We ran r²SCAN on ruthenium metal (space group P63/mmc, hexagonal) (tensile axis ∥ [2-1-13], all other σij = 0) (remark: not checked against measurements; approximate; only a few wavevectors were tested) and found that its soft-phonon-limited theoretical strength (true stress) is 22.4 GPa and its tensile ε_eng at instability onset is 5.2 %.
When niobium trialuminide (space group I4/mmm, tetragonal) (D0₂₂ type, tensile loading along [100] superimposed on 2 GPa hydrostatic tension held fixed, remaining stresses relaxed, stress and strain referred to the hydrostatically stretched state) is calculated with r²SCAN (remark: not checked against measurements; approximate; only a few wavevectors were tested), the soft-phonon-limited theoretical strength (true stress) is 23.4 GPa and the tensile ε_eng at instability onset is 14.5 %.
When titanium mononitride (space group Fm-3m, cubic) ([100] compression with full transverse and shear relaxation) is calculated with r²SCAN (remark: not checked against measurements; approximate; only a few wavevectors were tested), the soft-phonon-limited theoretical strength (true stress) is 122.0 GPa.
We ran PBEsol on cobalt metal (space group P63/mmc, hexagonal) (under negative hydrostatic pressure) (remark: not checked against measurements; approximate; only a few wavevectors were tested) and found that its soft-phonon-limited theoretical strength (true stress) is 28.6 GPa and its mean linear strain ε_eng at first instability is 6.3 %.